{"compound": "TiN(100) (bare) versus OH-terminated a-SiO2 at 4.1 per nm²", "system": "initial uptake of MoOCl4 after the inhibitor pyridine (100 Pa; a layer with a one-molecule gap in each cell wherever it stays), precursor pressure of 10 Pa", "method": "transition-state theory on r2SCAN+rVV10 (no better than guessing on published processes)", "remark": "this method missed its lab check on sticking probabilities; first steps on ideal surfaces, not a film's selectivity; one patch of a glass that a learned potential made; the slab has a lower form; this approach missed its lab check on selectivity; uptake on TiN(100) may be too high", "log10 of the uptake rate on TiN(100) over that on SiO2 (250 °C)": 1.2, "log10 of the uptake rate on TiN(100) over that on SiO2 (400 °C)": 1.8}
{"compound": "reaction RhCp(CO)2* → Rh(CO)2* + (Cp)* on Rh(111) precovered with 1.3 (Cp) per nm²", "system": "surface cell area 1.57 nm²", "method": "harmonic transition-state theory on optB88-vdW//rev-vdW-DF2", "remark": "the same calculation in rev-vdW-DF2 missed its lab check on clean surfaces' barriers; it may split as it lands; DFT didn't follow the whole path; may be too fast, as any rise to the separated fragments isn't counted", "log10 of the forward rate constant in s⁻¹ (200 °C)": 7.6, "log10 of the forward rate constant in s⁻¹ (300 °C)": 8.5, "log10 of the forward rate constant in s⁻¹ (400 °C)": 9.1}
{"compound": "non-crystalline Si3N4 with 4.3 surface NH2 and 4.3 surface NH per square nanometer", "system": "reaction [C2H3O2]* + HfI4 → I* + [C2H3O2]HfI3 at a full inhibitor layer of acetic acid (bound by AcOH + NH2* → C2H3O2* + NH3; 4.3 per nm²), less one molecule per cell,, 1.16 nm² supercell", "method": "rev-vdW-DF2//r2SCAN+rVV10", "remark": "not checked against measurements; its edge-sharing tetrahedra may be unusually reactive; one patch of a glass that a learned potential made; the slab has a lower form", "transition-state energy (relative to the separated reactants) [eV]": 0.85, "activation barrier (from the adsorbed state) [eV]": 2.30, "reaction energy (from the separated reactants to the adsorbed products) [eV]": -0.69, "reaction energy (from the separated reactants to the separated products) [eV]": 0.09}
{"compound": "adsorbate-free Mo (110) facet", "system": "surface Mo atom (bonded to 10 Mo, and to C and O of the adsorbate; 0.1 Å above the adsorbate-free surface's top heavy atom; one of 3 alike) beside the adsorbed product of the step Co(C5H5)(CO)* → Co(C5H5)* + CO* (earlier: CoCp(CO)2 dissociates at its bond to CO), θ = 0.89 nm⁻²", "method": "RPBE ΔSCF on r2SCAN+rVV10 geometries", "remark": "its lab check passed, but had no case like this; the product may have lower forms", "core-level Mo 3d5/2 binding energy (from the Fermi level, calibrated to one measured line) [eV]": 227.79, "core-level Mo 3d5/2 binding-energy shift (relative to the substrate's own line) [eV]": -0.10}
{"compound": "gaseous CpH", "system": "name: cyclopentadiene", "method": "ωB97X-D3(BJ)", "zero-point energy [eV]": 2.546}
{"compound": "the gas-phase dissociative ionization e⁻ + B2Cl4 → BCl2BCl + Cl⁺ + 2 e⁻", "system": "parent molecule: diboron tetrachloride", "method": "B2GP-PLYP-D3(BJ)//ωB97X-D3(BJ)", "remark": "not checked against measurements", "thermochemical threshold energy at 0 K [eV]": 17.58}
{"compound": "process e⁻ + Ru(CO)(PF3) → Ru(CO)⁻ + PF3 (DEA, gas phase)", "method": "ωB97M-V//ωB97X-D3(BJ)", "remark": "not checked against measurements; a ground state's spin is unsure", "thermochemical threshold energy at 0 K [eV]": 0.59}
{"compound": "Cu adatom on Al/Cu-terminated D513 Cu2Al3(10-10)", "system": "bulk-truncated surface, most stable termination", "method": "PBEsol + transition-state theory with r2SCAN vibrations", "remark": "the same calculation in r2SCAN missed its lab check on pure metals' adatoms; its lowest form is Cu on Al's site plus Al adatom; a lower form of the defect may exist; this ideal face wouldn't be stable in equilibrium", "log10 of the defect's own diffusion coefficient in cm²/s at 300 °C (across [010])": -10.0, "log10 of the surface mass-transport diffusivity δD in cm³/s at 100 °C (across [010], stoichiometric crystal)": -26.0, "log10 of the surface mass-transport diffusivity δD in cm³/s at 300 °C (across [010], stoichiometric crystal)": -20.5, "log10 of the surface mass-transport diffusivity δD in cm³/s at 400 °C (across [010], stoichiometric crystal)": -18.9}
{"compound": "amorphous InGaO_x (In/Ga = 1/1)", "system": "O atom (bonded to 3 In; 3.35 Å from the defect) at interstitial H (charge +1; as a hydroxyl; nearest metals In at 2.7 Å, In at 2.7 Å, In at 2.9 Å, Ga at 2.9 Å and In at 3.0 Å)", "method": "LAK on r2SCAN geometries", "remark": "such values missed their lab check; a learned potential made the glass", "quadrupole coupling C_Q of ¹⁷O [MHz]": 4.29}
{"compound": "initially clean α-Al2O3(0001) surface with 2.9 O atoms per nm² each replaced by 2 F", "system": "1.37 nm² surface cell", "method": "r2SCAN+rVV10", "remark": "from a provisional projection", "mean ICOHP of the intact back bonds to O before the modification (surface Al bonded to 1 F of the added atoms) [eV]": -5.41, "mean ICOHP of the intact back bonds to O after the modification (surface Al bonded to 1 F of the added atoms) [eV]": -5.23}
{"compound": "rutile-phase TiO2", "system": "(101) film strained 25% of the way to the lattice of WO2, space group P1, the ideal rutile cell's axes, single domain at 0 K and fixed strain", "method": "r2SCAN+rVV10 with PBEsol's Born charges and ε∞", "remark": "this method missed its lab check; its symmetry isn't settled; r2SCAN+rVV10 missed a lab check of how strain shifts anatase's soft mode; undoped rutile TiO2 comes out much too soft", "polarization induced by 1 MV/cm (normal to the film, in the softer sense) [μC/cm²]": 28.05, "energy density stored at 1 MV/cm (normal to the film, in the softer sense) [J/cm³]": 12.19}
{"compound": "an isolated pair of neutral Sr and Xe atoms", "system": "lowest electronic state found, positive if the Xe end is positive", "method": "scalar-relativistic r2SCAN", "dipole moment (0.8 Å apart) [D]": -1.35, "dipole moment (0.9 Å apart) [D]": -1.23, "dipole moment (1 Å apart) [D]": -1.20, "dipole moment (1.1 Å apart) [D]": -1.04, "dipole moment (1.2 Å apart) [D]": 0.76, "dipole moment (1.3 Å apart) [D]": 1.07}
{"compound": "α-AlF3(01-12) at the pentacoordinated surface site", "system": "top Al atom (originally bonded to 5 F) carrying 1 acnac (the surface has 1 F fewer; acnac = 4-iminopent-2-en-2-olate), 1.92 nm² surface cell", "method": "r2SCAN+rVV10", "Bader charge of the Al atom [e]": 2.64, "total Bader charge of the ligands [e]": -0.77, "outward displacement of the Al atom [Å]": 0.24, "length of the Al atom's shortest bond to the surface [Å]": 1.79, "number of the Al atom's remaining bonds to the surface": 5}
{"compound": "4H-SiC", "space_group": "P63mc", "system": "interstitial Mg, 4H polytype, charge +2, no free-carrier scattering, 1e20 defects/cm³, averaged over directions", "method": "r2SCAN + T-matrix and Boltzmann transport", "remark": "this method missed its lab check on dopants that give free carriers; the defect's scattering is probably a little low", "lattice thermal conductivity at 300 K (with only the defect's force-constant change, as if it had no mass) [W/(m K)]": 302}
{"compound": "gas-phase reaction Rh(C2H4)2Cp → Rh(C2H4)2 + Cp", "method": "a collision-limit estimate on r2SCAN-D4//PBE0-D3(BJ) with Lindemann falloff", "remark": "not checked against measurements", "log10 of an upper bound on the rate constant in s⁻¹ (300 °C, in 100 Pa of N2)": -10.6}
{"compound": "the reaction H2* → 2 H* on Pt(111)", "method": "rev-vdW-DF2", "remark": "not checked against measurements", "reaction energy (each species adsorbed separately) [eV]": -0.86}
{"compound": "polar orthorhombic (Pca21) Hf0.5Zr0.5O2 with Sb on 18.8% of the cation sites and compensating vacancies on 4.69% of the O sites", "system": "fully relaxed, one Hf13Zr13Sb6O61 special quasirandom structure (SQS), single-domain, x_1 along the long axis and x_3 along P, with P referenced to fluorite", "method": "HSE06", "remark": "not checked against measurements", "elastic constant C44 [GPa]": 77, "elastic constant C55 [GPa]": 36, "elastic constant C66 [GPa]": 90}
{"compound": "reaction RuH2F2(g) → RuHF2(g) + H(g)", "method": "PBE0-D3(BJ)//ωB97X-D3(BJ)", "remark": "not checked against measurements", "bond dissociation energy at 0 K [eV]": 2.32}
{"compound": "polar orthorhombic (Pca21) HfO2 with Mn on 9.38% of the cation sites and compensating vacancies on 4.69% of the O sites", "system": "fully relaxed at zero stress, one Hf29Mn3O61 special quasirandom structure, uniform switching path that exchanges the polar and spacer layers", "method": "r2SCAN+rVV10", "remark": "not checked against measurements; the polar phase is strongly distorted", "switching barrier [meV per formula unit]": 56.9, "energy of the reversed state relative to the start, with the dopants left in place [meV per formula unit]": 53.4, "spontaneous polarization (half the charge switched along c) [μC/cm²]": 38.2}
{"compound": "gaseous ZrO2", "system": "name: zirconium dioxide", "method": "ωB97X-D3(BJ)", "zero-point energy [eV]": 0.135}
{"compound": "Si(111), with one F on each top Si atom", "system": "etch step (*Si)3Si• + BCl3(g) → (*Si)3SiCl + BCl2(g) (the dangling bond taking Cl from BCl3), 1.15 nm² cell", "method": "HSE06-D3(BJ)//r2SCAN+rVV10", "remark": "this method missed its lab check on barriers; semilocal DFT tends to lower or remove radicals' barriers", "activation barrier (from the adsorbed state) [eV]": 1.18, "transition-state energy (relative to the separated reactants) [eV]": 0.83, "reverse barrier (from the adsorbed products) [eV]": 0.14, "overall barrier (largest rise from any state to a later one, desorption included) [eV]": 1.28}
{"compound": "LaSi2", "space_group": "I41/amd", "system": "La-on-Si antisite defect", "method": "r2SCAN + dilute-defect thermodynamics with r2SCAN vibrations", "remark": "not checked against measurements", "log10 of the equilibrium concentration per lattice site at 400 °C (stoichiometric crystal)": -40.5, "log10 of the equilibrium concentration per lattice site at 400 °C (0.2 at.% excess La)": -29.7, "log10 of the equilibrium concentration per lattice site at 400 °C (0.2 at.% excess Si)": -45.8}
{"compound": "ZnInGaO4", "space_group": "R3m", "system": "Er dopant on a Ga site, BTE-RTA at 300 K, ordered configuration, neutral defect density 1 × 10^20 cm^-3", "method": "r2SCAN + T-matrix and Boltzmann transport", "remark": "this method missed its lab check; the real, disordered material conducts heat much less well", "phonon frequency (below which 50% of the heat is carried) [THz]": 1.4, "phonon mean free path (below which 50% of the heat is carried) [nm]": 230}
{"compound": "a-ZrO2", "system": "one He atom, most favorable site in one cell, center to nearest glass atom 2.34 Å before insertion, shortest contact after insertion 2.43 Å for He–O, no thermal motion", "method": "r2SCAN+rVV10", "remark": "a learned potential made the glass", "Bader charge of He [e]": -0.03, "largest displacement of an atom of the glass [Å]": 0.13, "strain energy of the glass [eV]": 0.03}
{"compound": "SiO2/4H-SiC (polar faces, model 4)", "system": "O atom (bonded to 2 Si at 1.64 to 1.65 Å with an angle of 130°; 2.8 Å from the defect's centre; 0.8 Å into the amorphous SiO2 from the interface at the Si face (0001) of 4H-SiC) at a C dangling bond (backed by three C, a C on a Si site of the top layer) with added OH (charge 0; 0.2 Å into the amorphous SiO2 from the interface at the Si face (0001) of 4H-SiC) in a stack", "method": "r2SCAN ΔSCF on HSE06 geometries", "remark": "atoms' shifts narrowly missed their lab check; one small model of the interface", "core-level O 1s binding-energy shift (relative to the same atom without the defect) [eV]": 0.15}
{"compound": "amorphous WO3 surface (4.1 OH nm⁻²) representing the native oxide on W compared with the amorphous SiO2 surface (4.1 OH nm⁻²)", "system": "initial uptake of dimethylbis(methylcyclopentadienyl)hafnium with no inhibitor, precursor pressure of 10 Pa", "method": "transition-state theory on optB88-vdW//r2SCAN+rVV10 (no better than guessing on published processes)", "remark": "r2SCAN+rVV10 missed its lab check on sticking probabilities; first steps on ideal surfaces, not a film's selectivity; one patch of a glass that a learned potential made; the slab has a lower form; this approach missed its lab check on selectivity", "log10 of the uptake rate on oxidised W over that on SiO2 (150 °C)": 0.0, "log10 of the uptake rate on oxidised W over that on SiO2 (250 °C)": 0.1, "log10 of the uptake rate on oxidised W over that on SiO2 (350 °C)": 0.4}
{"compound": "NbS", "space_group": "P-6m2", "method": "RPBE + Boltzmann transport", "remark": "the same calculation in r2SCAN missed its lab check", "electron mean free path at 295 K, as ρλ over the phonon-limited resistivity (along a) [nm]": 3.83, "electron mean free path at 295 K, as ρλ over the phonon-limited resistivity (along c) [nm]": 4.44, "current-weighted electron mean free path at 295 K (along a) [nm]": 4.06, "current-weighted electron mean free path at 295 K (along c) [nm]": 4.67}
{"compound": "interstitially incorporated Tl in amorphous SiO2", "system": "charge q = +1, EF − E_VBM = Eg/2, mean of the per-cell minimum-energy sites", "method": "PBEsol on r2SCAN geometries", "remark": "not checked against measurements; a learned potential made the glass", "solution energy (against bulk Tl) [eV]": 0.13, "solution energy (against a free Tl atom) [eV]": -2.26}
{"compound": "the aqueous equilibrium [NbOCl2(OH)2(H2O)]⁻ ⇌ [NbOCl2(OH)3]²⁻ + H⁺", "method": "LC-ωPBE-D3(BJ)/SMD//B3LYP-D4 with no outer waters and a literature proton hydration energy", "remark": "the same calculation in ωB97M-V/SMD missed its lab check; the method's mean absolute error on like measurements is 4.1 log units", "pKa at 25 °C": 7.8}
{"compound": "the reaction SiHF* → SiH* + F* on Mo/Si-terminated tetragonal MoSi2(110)", "method": "r2SCAN+rVV10//rev-vdW-DF2", "remark": "the same calculation in rev-vdW-DF2 missed its lab check", "activation barrier from the adsorbed reactant [eV]": 0.90}
{"compound": "isolated neutral Tc–Lu atom pair", "system": "spin-polarized (unrestricted), lowest state found", "method": "scalar-relativistic MP2", "remark": "unlike r2SCAN's", "net number of unpaired spins (0.4 Å apart)": 2}
{"compound": "the gas-phase oxygen transfer Ir(acac)(CO)2 + N2O → IrO(acac)(CO)2 + N2", "system": "acac: acetylacetonate", "method": "PBE0-D3(BJ)//ωB97X-D3(BJ)", "remark": "the same calculation in ωB97M-V missed its lab check on activation energies", "transition-state enthalpy at 298 K (relative to the separated reactants, singlet path, step 1 of 2) [kJ/mol]": 188.0}